Computed values

harmonic transition-state theory on RPBE//rev-vdW-DF2 run on reaction Al(N(CH3)2)3* → Al(N(CH3)2)2* + N(CH3)2* on Al/Ni-terminated NiAl(110) precovered with 1.2 iPr-amd per nm², 1.64 nm² cell, iPr-amd: N,N'-diisopropylacetamidinate (remark: may be too fast, as any rise to the separated fragments isn't counted; the reactant is unbound in this method, so this means little) finished: log10 of the forward rate constant in s⁻¹ at 200 °C = 4.9, log10 of the forward rate constant in s⁻¹ at 300 °C = 6.4, log10 of the forward rate constant in s⁻¹ at 400 °C = 7.4
a mean-field microkinetic model on r2SCAN+rVV10//rev-vdW-DF2 (worse than guessing on published processes) run on thermal ALD of Mo5Si3 on Si-terminated Mo5Si3(110) from Mo(N(CH3)2)4, then SiH4, then H2, doses: 10 Pa for 2 s then 100 Pa for 10 s then 100 Pa for 10 s, with 5 s purges (remark: this model missed its lab check; growth from the precursor alone may be false; the model has no sink for the precursor's carbon, so any that stays limits growth; unlimited, CVD-like growth from an endless supply of gas, off the film's composition, with solid C favoured; the precursor alone deposits more if its residues can form a compound) finished: net areal density of Mo atoms added per cycle at 400 °C = 33 atoms/nm², net areal density of Si atoms added per cycle at 400 °C = 66 atoms/nm²
r2SCAN ΔSCF on r2SCAN+rVV10 geometries run on silanol-terminated SiO2 (α-cristobalite, (101) face) with 4.9 single ≡Si–OH sites per nm², surface O atom (bonded to Si, and to Zr of the adsorbate; 0.2 Å below the adsorbate-free surface's top heavy atom) beside the adsorbed product of the step O-Zr(C5H5)(NMe2)2* + O3 → O-Zr(NMe2)2(C5H5O3)* (earlier: ZrCp(NMe2)3 binds at O-H and loses NMe2 as HNMe2), coverage 0.61 per nm² (remark: its lab check passed, but had no case like this; the product may have lower forms) finished: O 1s core-level binding energy (CLBE, from the surface's pre-adsorption vacuum level, aligned to one measured peak) = 536.36 eV, O 1s core-level shift with respect to the substrate line = -1.61 eV, initial-state O 1s chemical shift referenced to the substrate signal = -0.80 eV, O 1s core-level shift from the substrate line (final-state part only) = -0.81 eV
RPBE//r2SCAN+rVV10 run on hydroxylated wurtzite ZnO(10-10), with 3.0 terminal OH, 3.0 bridging OH and 3.0 H2O per nm², reaction O-H* + InMe3 → O-InMe2* + CH4 (first ligand exchange), 1.34 nm² cell (remark: not checked against measurements) finished: reaction energy ΔE, separated reactants → separated products = -1.36 eV, pre-desorption reaction energy, from separated reactants to adsorbed products = -1.17 eV, ΔE_des of the gaseous product = -0.19 eV
HSE06 on r2SCAN geometries run on SiC (silicon carbide) [P63mc], Mo_Si at the Si core of the basal-plane 30° Shockley partial dislocation, 4H polytype, Burgers vector 1/3⟨1-100⟩, line along ⟨11-20⟩, glide plane (0001), core structure: glide set, with its core atoms paired along the line, one defect per 12.3 Å of line (remark: the same calculation in r2SCAN missed its lab check in Si) finished: segregation energy to the dislocation for charge state 0, sign chosen so that positive means attraction = 0.71 eV, segregation energy to the dislocation for charge state +1, sign chosen so that positive means attraction = 0.79 eV
HSE run on anatase TiO2 [I41/amd], Al on Ti's site next to F on O's site, charge +1, spin 1/2, about C1 symmetry, nucleus: Ti with 6 O at 1.88 to 2.28 Å, 2.28 Å from the atom with the most spin (remark: a lower, rearranged state exists) finished: ⁴⁷Ti isotropic hyperfine coupling constant = 1.78 MHz, ⁴⁷Ti anisotropic hyperfine coupling b (A∥ = a + 2b) = -0.04 MHz, CQ(⁴⁷Ti) = 28.8 MHz, ηQ = 0.04, Voronoi spin population of the atom = -0.010 electrons, site-projected net spin of s character (PAW sphere) = -0.001 electrons
rev-vdW-DF2 run on the reaction Al(CH3CH(CH2)CH3)2* → Al(CH3CH(CH2)CH3)* + CH3CH(CH2)CH3* on Al-terminated Ni2Al3(10-11) (remark: the saddle has no imaginary mode on a rigid slab) finished: transition-state Al–C bond length for the bond being broken = 2.50 angstrom, q_ads(TS), net Bader charge = -0.59 e, ZPE difference between transition state and initial state = 0.00 eV
r2SCAN+rVV10 run on AlN(0001), with NH2 on three in four of the top Al atoms and NH3 on the rest, after adsorbing 6.0 HCl per nm², 1.00 nm² cell (remark: the polar slab has an unscreened field) finished: broken backbonds per supercell = 0
ωB97X-D3(BJ) run on gas-phase reaction between RhH(PF3)4 and CH3 yielding Rh(PF3)4 and CH4 by abstraction finished: ΔrS(298 K, 1 bar) = 9.9 J/(mol K), reaction zero-point energy change ΔE_ZPE = 17.1 kJ/mol
r²SCAN run on H_i near the interfaces of the HfO2/SiO2/Si(001) stack, 0.5 Å into the amorphous SiO2 from interface 4, the lower (001) face of Si against SiO2, bonded to 1 O at charge +1, bonded to 1 Si at charge -1 (remark: one site in one model; one charge is only metastable; its rebonding leaves an atom further out short of a bond; its depth differs with its charge; the same calculation in HSE06 missed its lab check) finished: Et − Ev (0/-1), Si = -0.39 eV
r2SCAN+rVV10 on rev-vdW-DF2 geometries run on pristine (1-102) face of the α polymorph of Al2O3, ordered monolayer of the carboxylic acid C19H38O2 (R-COOH → RCOO* + H*, R = octadecyl, H* on a surface anion), 4.11 molecules per nm², 1 per cell (remark: this kind of calculation missed its lab check; such changes were mostly too negative) finished: work function shift relative to the uncoated surface, from the vacuum potential step in the absence of band bending = -1.37 eV
HSE run on monoclinic ZrO2 [P21/c], Cl on O's site next to N on O's site, charge +1, spin 1/2, on the O site with 3 Zr at a mean 2.09 Å and the O site with 3 Zr at a mean 2.09 Å, about C1 symmetry, nucleus: O with 4 Zr at 2.19 to 2.31 Å, 2.89 Å from the atom with the most spin (remark: this charge is never the stable one) finished: oxygen-17 hyperfine interaction tensor eigenvalue closest to zero = -3.89 MHz, intermediate-magnitude principal value of the ¹⁷O hyperfine tensor = -3.96 MHz, principal component of A(¹⁷O) with the largest absolute value = -12.5 MHz, core-polarization contribution to the ¹⁷O isotropic hyperfine coupling constant = 2.07 MHz
r2SCAN+rVV10 run on fluorinated β-Ga2O3(010) with 11.6×10¹⁴ F/cm², ligand transfer F* + Al(C2H5)3 → C2H5* + AlF(C2H5)2, which hands C2H5 to a top Ga atom (originally bonded to 3 F and 2 O), 1.37 nm² cell (remark: not checked against measurements; the surface is metastable, as it has a lower form) finished: energy of the most strongly bound state found relative to the separated reactants = -3.48 eV, ΔE_reaction, most strongly bound state found to noninteracting products = 2.27 eV
PBEsol on r2SCAN geometries run on single interstitial Sb atom in a-Ta50Si20N30, relaxed from the largest voids, mean over sites (remark: the same calculation in r2SCAN missed its lab check; a learned potential made the glass; other atoms move most in some hops; single hops understate the barrier to diffusion) finished: single-hop diffusion barrier, easiest hop = 1.79 eV
r²SCAN run on Ni3Al (trinickel aluminide) [Pm-3m], L12 structure finished: lattice parameter along the a axis = 3.524 angstrom; vs measured: a = 3.57 Å (L1_2 (γ'), 298 K, stoichiometric)
r²SCAN run on amorphous Ga-Zn-O with Ga:Zn = 1:2, Zn atom (bonded to 3 O; to 4 O without the defect; 2.74 Å from the defect) at an O vacancy (charge +2; the missing O was bonded to 1 Ga and 3 Zn; nearest metals Zn at 2.5 Å, Zn at 2.7 Å, Zn at 2.8 Å, Zn at 2.9 Å and Ga at 3.0 Å) (remark: such values missed their lab check; a learned potential made the glass; includes a lasting rearrangement of the glass; the sign means little, as η is near 1) finished: C_Q(⁶⁷Zn) = 50.0 MHz, asymmetry parameter η of the electric field gradient tensor = 0.93
transition-state theory on RPBE//r2SCAN+rVV10 run on clean Ge(001)-2×1, reaction GeH3CH3(g) → GeH2CH3* + H* (dissociative adsorption) at the two atoms of one dimer (bare Ge and bare Ge), 2.56 nm² cell (remark: r2SCAN+rVV10 missed its lab check on barriers) finished: log10 of the reaction rate per free site in s⁻¹ from the gas at 1 Torr and 300 °C = -5.0, log10 of the reaction rate per free site in s⁻¹ from the gas at 1 Torr and 400 °C = -4.0, log10 of the reaction rate per free site in s⁻¹ from the gas at 1 Torr and 500 °C = -3.2
r²SCAN run on zincblende gallium phosphide, tin substitutional on phosphorus, net spin 2 μB at charge +1 and 1 μB at charge 0 (remark: the spin is unsure; from an extrapolated curve; such barriers missed their lab check, and real ones can be far lower) finished: classical hole-capture energy barrier from the crossing of the configuration-coordinate curves, initial charge 0 = 0.00 eV, ΔEb for h⁺ capture (Marcus), initial charge state 0 = 0.00 eV
r2SCAN on HSE06 geometries run on sinoite (disilicon dinitride oxide), carbon substitutional on nitrogen neighboring nitrogen on the oxygen site, charge +1, spin 1/2, about C1 symmetry, nucleus: O with 2 Si at 1.61 to 1.62 Å, 4.95 Å from the atom with the most spin finished: ¹⁷O quadrupolar coupling constant CQ = -5.05 MHz, Voronoi spin population of the atom = 0.001 electrons
LAK on r2SCAN geometries run on amorphous mixed oxide of indium, gallium and zinc in the atomic proportions 2:3:1, O atom (of a hydroxyl; neighbours Ga at 1.91 Å (which has 4 O), In at 2.29 Å (6 O), In at 2.52 Å (4 O); H at 0.997 Å; 1.0 Å from the defect) at interstitial H (charge -1; as a hydroxyl; nearest metals Ga at 2.3 Å, Ga at 2.3 Å, Ga at 2.7 Å, In at 2.8 Å and In at 2.9 Å) (remark: such values missed their lab check; a learned potential made the glass; metals trap two of the electrons, and in HSE06 such forms are almost never as stable as charge +1; the sign means little, as η is near 1) finished: NQCC C_Q for ¹⁷O = -5.11 MHz, asymmetry parameter η of the electric field gradient tensor = 0.86
binary-encounter-Bethe (BEB) theory on G0W0 levels//ωB97X-D3(BJ) run on gaseous SiH2(NiPr2), name: (diisopropylamido)dihydridosilicon (remark: not checked against measurements) finished: ⟨σ_ion v⟩ for Maxwellian electrons at kT_e = 2 eV = 9.1e-16 m³/s, ⟨σ_ion v⟩ for Maxwellian electrons at kT_e = 3 eV = 5.9e-15 m³/s, ⟨σ_ion v⟩ for Maxwellian electrons at kT_e = 5 eV = 3.5e-14 m³/s, ⟨σ_ion v⟩ for Maxwellian electrons at kT_e = 10 eV = 1.7e-13 m³/s
r2SCAN+rVV10 run on bare W(110) surface, surface W atom (bonded to 10 W, and to 2 C and Ru of the adsorbate; 0.1 Å below the adsorbate-free surface's top heavy atom; one of 2 alike) beside intact adsorbed tricarbonyl(1,3-cyclohexadiene)ruthenium, coverage 0.88 per nm² (remark: partly dissociated, with a bond stretched by over 18%) finished: length of the shortest tungsten–tungsten bond = 2.64 angstrom, largest bonded W–W distance = 3.25 angstrom, min. W-C bond length (C in adsorbate) = 2.34 angstrom, largest W(surface)–C(adsorbate) bond distance = 2.35 angstrom, W–Ru bond length to the adsorbate = 2.55 angstrom
r2SCAN with a full core hole run on amorphous InGaZnO4 with a low mass density of 5.24 g cm⁻³, O atom (neighbours Ga at 1.93 Å (which has 5 O), Ga at 1.97 Å (4 O), Zn at 2.05 Å (5 O), In at 2.19 Å (5 O)), defect-free, quenched sample 1, 1 eV broadening, energy scale calibrated to ZnO's measured peak (remark: such values missed their lab check; a learned potential made the glass) finished: E_onset (O K-edge, σ = 0.25 Mb) = 532.43 eV, center of gravity of the O K-edge absorption from 528 to 548 eV = 538.90 eV, position of the 1st of 2 absorption peaks at the O K edge = 534.0 eV, O K-edge photoabsorption peak location (no. 2 of 2) = 539.8 eV
r2SCAN+rVV10//rev-vdW-DF2 run on Rh(acac)3* -> Rh(CH3C(O)CHC(CH2)O)(acac)2* + H* on Rh(211), acac precoverage 1.1 per nm², 1.78 nm² cell, acac: acetylacetonate (remark: the same calculation in rev-vdW-DF2 missed its lab check on clean surfaces' barriers; the barrier may be too high, as the path starts above the reactants' lowest state; any barrier to entering the layer is left out; the slab's lower magnetic state isn't used) finished: ETS − E(gas-phase reactant) = -2.84 eV